DFT results

We ran MACE-MPA-0 (machine-learned potential) on CeMnFeGe2 [I-4m2] and found that its wavenumber of the lowest-lying optical phonon at the Brillouin zone centre (negative if imaginary) is 94.50 cm-1.